Computed values

r²SCAN gives the Si-Si pair (SiHf–SiHf) in tetragonal HfSiO4 (hafnium silicate) [No. 141] (charge +2, C1 symmetry, local vibrational mode: the 4th highest of 4 found about its light atoms, in a phonon gap) (remark: its lab check passed, but had no case like this; further local modes may be missing; may lie within the host's longitudinal optical band) a harmonic frequency shift Δω of the defect with a ³⁰Si–³⁰Si pair relative to ²⁸Si–²⁸Si of -5.1 cm-1. r2SCAN+rVV10 predicts that the removal of one surface atom as Si(g) on initially bare Si0.5Ge0.5(100), with buckled dimers (p(2×2)), after adsorbing 0.8 O per nm² (1.23 nm² cell) (remark: not checked against measurements; a rebuilt layer, which a real surface needn't reach; an upper bound; one random arrangement of the alloy) has a lowest removal energy found among the sites, with any ligands supplied by the surface of 5.31 eV. DD-PBE0 on HSE06 geometries gives Ge on Al's site next to N on O's site in α-Al2O3 [R-3c] (charge -1, spin 1/2, about C1 symmetry, nucleus: Al with 6 O at 1.82 to 1.99 Å, 3.59 Å from the atom with the most spin) (remark: this charge is never the stable one; the isotropic part lacks core polarization) a ²⁷Al isotropic hyperfine coupling constant of 8.06 MHz and a ²⁷Al anisotropic hyperfine constant b (A∥ = a + 2b) of 0.67 MHz. r²SCAN gives O vacancy near the amorphous La2O3/amorphous HfO2 interface (mixed Hf/La coordination (3 Hf, 1 La), 0.4 Å inside a-HfO2 from interface 2, EF at the top of the a-La2O3 valence band, μ set by molecular O2) (remark: one site in one model; not converged with the cell's size; a lower structure may be missing; not checked against measurements) a formation energy for a defect charge of +2 of 0.82 eV. DD-PBE0 on HSE06 geometries gives the Zr-C pair (ZrAl–CN) in wurtzite aluminum nitride [No. 186] (charge -1, spin 1/2, about Cs symmetry, nucleus: N with 3 Al at 1.84 to 1.88 Å and 1 Zr at 2.09 Å, 2.09 Å from the atom with the most spin, mean of 2 alike) (remark: rough, as it's sensitive to the k-mesh) an isotropic hyperfine parameter A_iso of ¹⁴N of 1.62 MHz and a ¹⁴N anisotropic hyperfine constant b (A∥ = a + 2b) of 1.30 MHz. LAK on r2SCAN geometries predicts that an O atom (bonded to 2 Ga and 2 Zn; 3.25 Å from the defect) at an O vacancy (charge +2; the missing O was bonded to 1 Ga and 3 Zn; nearest metals Zn at 1.7 Å, Ga at 2.3 Å, Ga at 2.6 Å, Zn at 2.8 Å and Zn at 2.8 Å) in a-InGaZnO (In:Ga:Zn = 1:3:6) (remark: such values missed their lab check; a learned potential made the glass; includes a lasting rearrangement of the glass) has a NQCC C_Q for ¹⁷O of -2.30 MHz. rev-vdW-DF2 predicts that MgCp2 adsorbed on bare TiN(100) (molecular adsorption, coverage 0.86 nm⁻²) (remark: the same calculation in r2SCAN+rVV10 missed its lab check; partly dissociated, with a bond stretched by over 18%) has an energy of adsorption, negative when adsorption is favorable of -0.88 eV. r2SCAN+rVV10 gives the reaction WCl5 → WCl4* + Cl* (dissociative adsorption) on bare Nb(110) surface (1.23 nm² supercell) (remark: not checked against measurements) a pre-reaction adsorption energy, negative when bound of -7.97 eV. r2SCAN+rVV10//rev-vdW-DF2 gives NbH3Cp2 adsorbed on Si-terminated NbSi2(10-12) precovered with 4.9 I per nm² (2.05 nm² cell) (remark: the same calculation in rev-vdW-DF2 missed its lab check on clean surfaces; the surface itself rearranges; the clean surface was searched harder than the layer) an E_ads − E_ads(clean surface), positive if weaker of 0.45 eV. HSE06 on r2SCAN+rVV10 geometries gives 2H-phase WS2 (P63/mmc) with 2.08% Si-for-S substitution (dopant concentration 7.7×10²⁰ cm⁻³) (neutral dopants periodically arranged in the layered bulk, cell fixed to the undoped r2SCAN+rVV10 one, spin-orbit interaction omitted) (remark: not checked against measurements; the valence band edge is ill-defined) an energy of the lowest VBM-derived level in the doped crystal relative to the undoped VBM of -0.241 eV, a spectral weight carried by the lowest component of the split valence band maximum of 58 %, a shift of the second-lowest VBM sublevel (doped − undoped) of 0.602 eV and a weight of the second-lowest split VBM level in the spectral function of 40 %. r2SCAN on HSE06 geometries predicts that the Ta-Mg pair (TaZr–MgZr) in baddeleyite (zirconium dioxide) (q = -2, S = 1/2, approximately C1 symmetry) has a summed spin population Σρ(Mg) of 0.00 electrons, a summed spin population Σρ(O) of 0.24 electrons, a summed spin population Σρ(Ta) of 0.57 electrons and a summed spin population Σρ(Zr) of 0.18 electrons. r2SCAN + transition-state theory with a kT/h prefactor predicts that a Si dangling bond (backed by three Si, a centre of the Pb family) near the interface of SiO2 on Si(001) (0.9 Å into the Si from interface 1, total charge 0, reaction: Si-H + H2O → Si-OH + H2) (remark: one path at one site in one model; not checked against measurements) has a log10 of the reverse-reaction rate per second with zero-point vibrational energy correction, 125 °C of -12.5 and a log10 of the reverse-reaction rate per second with zero-point vibrational energy correction, 400 °C of -1.9.